Simulation summary

compound	space group	case	functional	remark	result
wurtzite AlN	P63mc	Si on Al's site next to Zr on Al's site, charge 0, spin 1, about C1 symmetry, nucleus: Zr with 5 N at 2.12 to 2.67 Å, part of the defect and with the most spin	DD-PBE0 on HSE06 geometries	not checked against measurements	quadrupole coupling eQVzz/h of ⁹¹Zr 15.7 MHz
tetragonal SrTiO<sub>3</sub>	-	V<sub>O</sub>–La<sub>Sr</sub> complex, charge +3, on the O site with 2 Ti at 1.96 Å and 4 Sr at 2.67 to 2.85 Å, atom: O with 2 Ti at 1.93 to 2.05 Å, 1 La at 2.63 Å and 3 Sr at 2.64 to 3.02 Å, 2.6 Å from the defect	r²SCAN	-	Bader charge of O (ground state) -1.32 e; change in the Bader charge of O (from the perfect crystal) -0.01 e
elementary reaction cyclo[CH(SiI<sub>3</sub>)CHCHCHCH]_ads → cyclo[CH(SiI<sub>2</sub>)CHCHCHCH]_ads + I_ads over Si-terminated ZrSi<sub>2</sub>(021) (axis setting c < a < b)	-	-	harmonic transition-state theory on rev-vdW-DF2	this method missed its lab check on barriers	log10 of the forward rate constant in s⁻¹ (200 °C) 6.9; log10 of the forward rate constant in s⁻¹ (300 °C) 7.9; log10 of the forward rate constant in s⁻¹ (400 °C) 8.6; log10 of the backward rate constant in s⁻¹ (300 °C, per site at unit coverages) -2.0; log10 of the reaction probability per collision from the gas (300 °C) 0.0
ceria (CeO<sub>2</sub>)	#225	B<sub>O</sub> center	r²SCAN	-	Bader charge of the B atom (defect charge +5) 2.38 e
amorphous In-Zn oxide (In:Zn = 1:3)	-	Zn atom (bonded to 4 O; to 5 O without the defect; 2.14 Å from the defect) at an O vacancy holding one H (charge -1; as H on metal; the missing O was bonded to 1 In and 3 Zn; nearest metals Zn at 1.3 Å, In at 2.0 Å, Zn at 2.1 Å, Zn at 2.3 Å and Zn at 3.1 Å)	HSE06 on r2SCAN geometries	such values missed their lab check; a learned potential made the glass; it may ionize in a larger cell; metals trap two of the electrons, and in HSE06 such forms are almost never as stable as charge +1; the sign means little, as η is near 1	quadrupole coupling C_Q of ⁶⁷Zn -9.2 MHz
hydrogen interstitial (H_i) in a-Ga-Sn-Zn-O with Ga:Sn:Zn = 1:2:4	-	charge 0, with H bonded to Zn at 1.74 Å, and 2.41 Å from the nearest O	r²SCAN	a learned potential made the glass	Bader charge of H -0.12 e
2-atom Pt nanocluster on a bare rutile TiO<sub>2</sub>(110) support	-	lowest form found, unreacted with the surface	rev-vdW-DF2	the same calculation in r2SCAN+rVV10 missed its lab check; the program warned about an electronic state; depends on the slab's thickness	binding energy per atom against free atoms (positive if bound) 3.18 eV
beta-Si<sub>3</sub>N<sub>4</sub>	-	Si<sub>N</sub>–Ge<sub>Si</sub> complex, charge +2, spin 1/2, on the N site with 3 Si at a mean 1.74 Å, about Cs symmetry, nucleus: N with 3 Si at 1.72 to 1.79 Å, 2.5 Å from the atom with the most spin, mean of 2 alike	HSE06	-	net p spin on the atom (in its PAW sphere) 0.022 electrons